Simulation summary

Crystal, Space group, Functional, net spin moment [μB per atom]
Sr2Hf7O16, No. 148, HSE, 0.00
Nb2Pd3Se8, No. 55, r2SCAN+rVV10, 0.00